CuHgSeCl in Pbam by r2SCAN meta-GGA -> incompressibility K 34.5 GPa
Ca2AuSb in Fm-3m by r2SCAN+rVV10 -> incompressibility K 51.2 GPa
CaSc3 in P-6m2 by r2SCAN meta-GGA -> incompressibility K 40.9 GPa
Ba3AsN in C2/m by r2SCAN+rVV10 -> incompressibility K 29.3 GPa